{"formula": "rhombohedral Li2CaAg2P2", "sg": "R-3m", "xc": "PBEsol", "average DOS within approximately ±0.2 eV of the Fermi level [states/eV per atom]": 0.132}
{"formula": "orthorhombic Si2CGe", "sg": "Pmc2_1", "case": "-1% isotropic strain within the (100) plane", "xc": "r2SCAN", "average DOS within approximately ±0.2 eV of the Fermi level [states/eV per atom]": 0.053, "ΔE vs. the undeformed cell [meV per atom]": 3.147, "mean in-plane normal stress in the tension-positive convention [GPa]": -3.386}
{"formula": "Fe3Co4Sn", "sg": "P4/mmm", "xc": "LAK", "average DOS within approximately ±0.2 eV of the Fermi level [states/eV per atom]": 0.177, "near-E_F spin polarization [%]": 70.70, "maximum site-projected spin moment [μB]": 3.232}
{"formula": "tetragonal Mo5Pt4Mn", "sg": "P4/mmm", "xc": "PBEsol", "remark": "doubtful", "average DOS within approximately ±0.2 eV of the Fermi level [states/eV per atom]": 0.854}
{"formula": "trigonal HfTaSnTe6", "sg": "P3m1", "xc": "MS2", "average DOS within approximately ±0.2 eV of the Fermi level [states/eV per atom]": 0.479}
{"formula": "Ta2HfC", "sg": "P63/mmc", "case": "at 15 GPa", "xc": "optB86b-vdW", "average DOS within approximately ±0.2 eV of the Fermi level [states/eV per atom]": 0.855}
{"formula": "orthorhombic Mg2Au2Ga", "sg": "Immm", "xc": "BEEF-vdW", "average DOS within approximately ±0.2 eV of the Fermi level [states/eV per atom]": 0.289}
{"formula": "tetragonal BaZn2Bi2", "sg": "I4/mmm", "case": "[110] axis strained uniaxially by +1.5%", "xc": "BEEF-vdW", "average DOS within approximately ±0.2 eV of the Fermi level [states/eV per atom]": 0.276}
{"formula": "hexagonal Ni5Si", "sg": "P-62m", "xc": "LDA", "average DOS within approximately ±0.2 eV of the Fermi level [states/eV per atom]": 1.224}
{"formula": "Cd3SnZnSe5", "sg": "R3m", "xc": "PBEsol", "average DOS within approximately ±0.2 eV of the Fermi level [states/eV per atom]": 0.133}
{"formula": "cubic BaFeO3", "sg": "Pm-3m", "case": "+2.4% uniaxial strain along [001]", "xc": "TPSS", "average DOS within approximately ±0.2 eV of the Fermi level [states/eV per atom]": 0.233, "near-E_F spin polarization [%]": -13.95, "maximum site-projected spin moment [μB]": 2.958}
{"formula": "tetragonal UCuP2", "sg": "P4/nmm", "xc": "r2SCAN", "average DOS within approximately ±0.2 eV of the Fermi level [states/eV per atom]": 0.522, "near-E_F spin polarization [%]": 75.33, "Voigt–Reuss–Hill shear modulus [GPa]": 63.74, "Young's modulus E in the Hill approximation [GPa]": 160.9, "elastic stiffness coefficient c11 [GPa]": 212.8, "elastic stiffness coefficient c12 [GPa]": 47.07}
{"formula": "tetragonal RhPt5Al4", "sg": "P4/mmm", "xc": "r2SCAN", "remark": "doubtful", "average DOS within approximately ±0.2 eV of the Fermi level [states/eV per atom]": 0.634}
{"formula": "monoclinic Cu2InGa4", "sg": "C2/m", "case": "constrained to the Ag2InGa4 lattice", "xc": "r2SCAN", "average DOS within approximately ±0.2 eV of the Fermi level [states/eV per atom]": 0.362}
{"formula": "hexagonal CsHfBr3", "sg": "P6_3/mmc", "xc": "r2SCAN", "average DOS within approximately ±0.2 eV of the Fermi level [states/eV per atom]": 0.433}
{"formula": "cubic ScPtCuSn", "sg": "F-43m", "xc": "HSE06", "average DOS within approximately ±0.2 eV of the Fermi level [states/eV per atom]": 0.217, "average Fermi velocity [10⁵ m/s]": 6.233}
{"formula": "Zn2InSb2", "sg": "I4/mmm", "case": "-1.2% biaxial strain in the (110) plane", "xc": "r2SCAN", "average DOS within approximately ±0.2 eV of the Fermi level [states/eV per atom]": 0.314, "ΔE vs. the undeformed cell [meV per atom]": 0.394, "mean in-plane normal stress in the tension-positive convention [GPa]": -0.222}
{"formula": "hexagonal tin ditelluride (SnTe2)", "sg": "P6_3mc", "case": "[0001] axis strained uniaxially by -1.5%", "xc": "r²SCAN+D3(BJ)", "average DOS within approximately ±0.2 eV of the Fermi level [states/eV per atom]": 0.334, "ΔE vs. the undeformed cell [meV per atom]": 0.563, "stress along the uniaxial loading direction (positive for tension) [GPa]": -0.298}
{"formula": "TaNi2Zn3", "sg": "P4/mmm", "xc": "HISS", "average DOS within approximately ±0.2 eV of the Fermi level [states/eV per atom]": 0.336}
{"formula": "rhombohedral AlB4NP4", "sg": "R3m", "xc": "LDA", "average DOS within approximately ±0.2 eV of the Fermi level [states/eV per atom]": 0.153}
{"formula": "gamma-iron disilicide", "case": "+0.5% isotropic strain within the (111) plane", "xc": "WC", "average DOS within approximately ±0.2 eV of the Fermi level [states/eV per atom]": 0.865, "average Fermi velocity [10⁵ m/s]": 4.082}
{"formula": "tetragonal EuNi2Sb2", "sg": "I4/mmm", "xc": "LDA", "average DOS within approximately ±0.2 eV of the Fermi level [states/eV per atom]": 0.930, "near-E_F spin polarization [%]": 47.72, "maximum site-projected spin moment [μB]": 6.667}
{"formula": "rhombohedral ordered Ge1.5Si1.5C2", "sg": "R3m", "case": "at 4 GPa", "xc": "r²SCAN+rVV10", "average DOS within approximately ±0.2 eV of the Fermi level [states/eV per atom]": 0.198}
{"formula": "cubic CsMnO2", "sg": "Fd-3m", "xc": "PBEsol", "average DOS within approximately ±0.2 eV of the Fermi level [states/eV per atom]": 0.300, "near-E_F spin polarization [%]": 87.97, "elastic stiffness coefficient c11 [GPa]": 77.79, "elastic stiffness coefficient c12 [GPa]": 81.01, "elastic stiffness coefficient c44 [GPa]": 26.73, "maximum site-projected spin moment [μB]": 3.202}
{"formula": "hexagonal Hf3Co3GeSi2", "sg": "P-6", "xc": "r2SCAN", "average DOS within approximately ±0.2 eV of the Fermi level [states/eV per atom]": 0.619}
{"formula": "Mo2GeSe6", "sg": "C2/m", "case": "on the lattice of Mo2PtSe6", "xc": "TASK", "average DOS within approximately ±0.2 eV of the Fermi level [states/eV per atom]": 0.235}
{"formula": "hexagonal Sc3RuIr2In3", "sg": "P-62m", "xc": "r2SCAN", "remark": "doubtful", "average DOS within approximately ±0.2 eV of the Fermi level [states/eV per atom]": 0.795}
{"formula": "tetragonal TiNbN2", "sg": "P4/mmm", "xc": "vdW-DF-cx", "average DOS within approximately ±0.2 eV of the Fermi level [states/eV per atom]": 0.477, "average Fermi velocity [10⁵ m/s]": 7.675}
{"formula": "cubic perovskite LaCuO3", "xc": "r2SCAN", "average DOS within approximately ±0.2 eV of the Fermi level [states/eV per atom]": 0.219}
{"formula": "cubic KOsO3", "sg": "Pm-3m", "xc": "LAK", "average DOS within approximately ±0.2 eV of the Fermi level [states/eV per atom]": 0.637}
{"formula": "hexagonal Pd6SiC2", "sg": "P-6", "xc": "LDA", "average DOS within approximately ±0.2 eV of the Fermi level [states/eV per atom]": 0.314}
{"formula": "orthorhombic AgPdNiGa", "sg": "Pmmm", "xc": "HSE06", "average DOS within approximately ±0.2 eV of the Fermi level [states/eV per atom]": 0.169}